Simulation summary

| crystal | case | theory | remark | result |
|---|---|---|---|---|
| amorphous SrTiO3 | electrons trapped by the film itself, mean over sites | r2SCAN meta-GGA | the same calculation in HSE06 failed its lab check; a learned potential made the glass | (0/-1) level relative to the valence band maximum 3.41 eV; (-1/-2) level relative to the valence band maximum 3.94 eV; (0/-2) level relative to the valence band maximum 3.67 eV |
| a-La18.18Si18.18O63.64 | interstitial aluminum atom (Al_i), average over sites | r2SCAN meta-GGA | the same calculation in HSE06 failed its lab check; a learned potential made the glass | (+3/+2) level relative to the valence band maximum 3.47 eV; (+2/+1) level relative to the valence band maximum 3.06 eV; (+3/+1) level relative to the valence band maximum 3.26 eV |
| amorphous indium-gallium-zinc-oxygen (14.3 at.% In, 14.3 at.% Ga, 14.3 at.% Zn and 57.1 at.% O) | point defect Pd_In, mean over sites | r2SCAN meta-GGA | the same calculation in HSE06 failed its lab check; a learned potential made the glass | (+1/0) level relative to the valence band maximum 0.36 eV; (0/-1) level relative to the valence band maximum 1.11 eV; (-1/-2) level relative to the valence band maximum 2.61 eV; (-2/-3) level relative to the valence band maximum 2.87 eV; (-1/-3) level relative to the valence band maximum 2.79 eV |
| amorphous Ta2O5 | V on Ta's site, mean over sites | HSE06 hybrid DFT | this method failed its lab check; a learned potential made the glass | (+1/0) level relative to the valence band maximum 0.79 eV; (+1/0) level's depth below the conduction band minimum 4.10 eV; (0/-1) level relative to the valence band maximum 2.48 eV; (0/-1) level's depth below the conduction band minimum 2.40 eV; (-1/-2) level relative to the valence band maximum 3.29 eV; (-1/-2) level's depth below the conduction band minimum 1.60 eV |
| a-Hf12.5Al25O62.5 | chlorine substitutional on oxygen (Cl_O), average over sites | r2SCAN meta-GGA | the same calculation in HSE06 failed its lab check; a learned potential made the glass | (+1/0) level relative to the valence band maximum 3.92 eV; (0/-1) level relative to the valence band maximum 3.74 eV; (+1/-1) level relative to the valence band maximum 3.83 eV |
| a-Hf16.67Si16.67O66.67 | gallium substitutional on silicon (Ga_Si), average over sites | r2SCAN meta-GGA | the same calculation in HSE06 failed its lab check; a learned potential made the glass | (0/-1) level relative to the valence band maximum 0.36 eV; (-1/-2) level relative to the valence band maximum 4.53 eV; (-2/-3) level relative to the valence band maximum 3.64 eV; (-1/-3) level relative to the valence band maximum 4.09 eV |
| amorphous TeO2 | W on Te's site, mean over sites | r2SCAN meta-GGA | the same calculation in HSE06 failed its lab check; a learned potential made the glass | (+2/+1) level relative to the valence band maximum 2.37 eV; (+1/0) level relative to the valence band maximum 1.48 eV; (0/-1) level relative to the valence band maximum 2.27 eV; (+2/0) level relative to the valence band maximum 1.93 eV; (+1/-1) level relative to the valence band maximum 1.87 eV; (+2/-1) level relative to the valence band maximum 2.04 eV |
| a-Ga40O60 | titanium substitutional on gallium (Ti_Ga), average over sites | HSE06 hybrid DFT | this method failed its lab check; a learned potential made the glass; often metastable | (+1/0) level relative to the valence band maximum 3.73 eV; (+1/0) level's depth below the conduction band minimum 0.02 eV |